At the r2SCAN meta-GGA level, HgGeTeO6 (P312) shows a zz component of the Hg electric-field-gradient tensor in its principal axis system of -6.18 ×10²¹ V/m², an EFG asymmetry parameter η at the Hg site of 0.00, a size of the Hg NMR quadrupolar coupling CQ of 57.8 MHz and a highest Hg NQR frequency of 28.9 MHz.
According to r2SCAN meta-GGA, LaAu2 (I41/amd) has a zz component of the Au electric-field-gradient tensor in its principal axis system of -30.8 ×10²¹ V/m² and an EFG asymmetry parameter η at the Au site of 0.99.
According to r2SCAN meta-GGA, YScIr2 (P4/mmm) has a zz component of the Ir electric-field-gradient tensor in its principal axis system of 7.38 ×10²¹ V/m², an EFG asymmetry parameter η at the Ir site of 0.00, a size of the Ir NMR quadrupolar coupling CQ of 146 MHz and a highest Ir NQR frequency of 72.8 MHz.
According to r2SCAN meta-GGA, SrTiNbIr2 (I-4m2) has a zz component of the Ir electric-field-gradient tensor in its principal axis system of -25.7 ×10²¹ V/m², an EFG asymmetry parameter η at the Ir site of 0.16, a size of the Ir NMR quadrupolar coupling CQ of 507 MHz and a highest Ir NQR frequency of 255 MHz.
At the r2SCAN meta-GGA level, Sc4Co2IrCu (R-3m) shows a zz component of the Ir electric-field-gradient tensor in its principal axis system of 2.36 ×10²¹ V/m² and an EFG asymmetry parameter η at the Ir site of 0.89.
According to r2SCAN meta-GGA, Pt2AgIn4 (R-3m) has a zz component of the Pt electric-field-gradient tensor in its principal axis system of -12.2 ×10²¹ V/m² and an EFG asymmetry parameter η at the Pt site of 0.00.
According to r2SCAN meta-GGA, Sc2Ni3IrSn4 (P-4m2) has a zz component of the Ir electric-field-gradient tensor in its principal axis system of -6.31 ×10²¹ V/m² and an EFG asymmetry parameter η at the Ir site of 0.00.
According to r2SCAN meta-GGA, CsAu(SO4)2 (P21/c) has a zz component of the Au electric-field-gradient tensor in its principal axis system of 2.32 ×10²¹ V/m² and an EFG asymmetry parameter η at the Au site of 0.71.
According to r2SCAN meta-GGA, MoPdPt (Pnma) has a zz component of the Pt electric-field-gradient tensor in its principal axis system of -4.24 ×10²¹ V/m² and an EFG asymmetry parameter η at the Pt site of 0.41.
At the r2SCAN meta-GGA level, Sc4IrGe8 (Pmm2) shows a zz component of the Ir electric-field-gradient tensor in its principal axis system of 1.93 ×10²¹ V/m², an EFG asymmetry parameter η at the Ir site of 0.19, a size of the Ir NMR quadrupolar coupling CQ of 38.0 MHz and a highest Ir NQR frequency of 19.1 MHz.
At the r2SCAN meta-GGA level, TiAuGa (Immm) shows a zz component of the Au electric-field-gradient tensor in its principal axis system of 15.9 ×10²¹ V/m² and an EFG asymmetry parameter η at the Au site of 0.41.
At the r2SCAN meta-GGA level, MnRhCuAu (I-4m2) shows a zz component of the Au electric-field-gradient tensor in its principal axis system of 17.9 ×10²¹ V/m² and an EFG asymmetry parameter η at the Au site of 0.00.
According to r2SCAN meta-GGA, Cs2NaAu2 (C2/c) has a zz component of the Au electric-field-gradient tensor in its principal axis system of -16.1 ×10²¹ V/m², an EFG asymmetry parameter η at the Au site of 0.79, a size of the Au NMR quadrupolar coupling CQ of 213 MHz and a highest Au NQR frequency of 117 MHz.
According to r2SCAN meta-GGA, Pd3Pt2Sn2 (C2/m) has a zz component of the Pt electric-field-gradient tensor in its principal axis system of 10.5 ×10²¹ V/m² and an EFG asymmetry parameter η at the Pt site of 0.07.
At the r2SCAN meta-GGA level, Fe6IrPt (P4/mmm) shows a zz component of the Ir electric-field-gradient tensor in its principal axis system of 6.13 ×10²¹ V/m², an EFG asymmetry parameter η at the Ir site of 0.00, a size of the Ir NMR quadrupolar coupling CQ of 121 MHz, a highest Ir NQR frequency of 60.5 MHz, a zz component of the Pt electric-field-gradient tensor in its principal axis system of 11.1 ×10²¹ V/m² and an EFG asymmetry parameter η at the Pt site of 0.00.
According to r2SCAN meta-GGA, BaAuGe2 (Cmcm) has a zz component of the Au electric-field-gradient tensor in its principal axis system of 8.32 ×10²¹ V/m² and an EFG asymmetry parameter η at the Au site of 0.07.